DFT results

[r²SCAN] ZrTi2V2N5 (I4/mmm), (110) surface, 6.4 Å film (remark: doubtful): spin polarization near the Fermi level = -4.19 %
[GGA-PBEsol] Ti4VIr3 (I4/mmm), (100) surface, 4.3 Å film: spin polarization near the Fermi level = -3.35 %, largest local magnetic moment (spin contribution) = 1.933 μ_B
[r²SCAN] ZrCoNiSn (F-43m), Fe substituting for Co, 1 in 8: spin polarization near the Fermi level = -52.18 %, total spin magnetic moment of the cell = 14.55 μ_B, largest local magnetic moment (spin contribution) = 2.006 μ_B
[optB86b-vdW] Heusler AlMnRh2, (110) face, 6.3 Å film (remark: doubtful): spin polarization near the Fermi level = 37.62 %
[r²SCAN] Fe5Ga (C2/m), (100) surface, 3.4 Å film (remark: doubtful): spin polarization near the Fermi level = -42.36 %
[r²SCAN] Ga12Gd4Pd (Im-3m) (remark: doubtful): spin polarization near the Fermi level = -10.57 %
[HSEsol] Mn3Ni2 (P4/mmm), (110) face, 7.8 Å film (remark: doubtful): spin polarization near the Fermi level = -17.35 %
[r²SCAN] cubic BaFeO3, point defect As(Fe), 1 in 7 (remark: doubtful): spin polarization near the Fermi level = 47.41 %